{"compound": "Ti2RuNiAs2", "space_group": "I-42d", "method": "BLYP", "calculated bandgap [eV]": 0.5}
{"compound": "CdBH5", "space_group": "C2/c", "system": "-1.5% biaxial strain parallel to (001), zero out-of-plane strain", "method": "GLLB-SC", "electron effective mass [mₑ]": 0.65}
{"compound": "icosahedral boron arsenide (B6As)", "method": "DFT (PBEsol)", "remark": "doubtful", "electron effective mass [mₑ]": 0.34}
{"compound": "CaCr2In4", "space_group": "I4/mmm", "method": "r2SCAN+rVV10", "remark": "not the ground state", "atomic volume [Å³ per atom]": 22}